F₆LuSc (P2/m) | DFT-PBE | V/N 13 Å³/atom
PbSi₄ (R3m) | PET-OMat-S (machine-learned potential) | V/N 24 Å³/atom
Al₃Ga₅Se₈ (P3m1), -2% biaxial strain in the (0001) plane | PBE+D3(BJ) | V/N 24 Å³/atom
Cu₂InO₄Sc (C2/m), -0.75% uniaxial strain along [001] | DFT-PBEsol | V/N 13 Å³/atom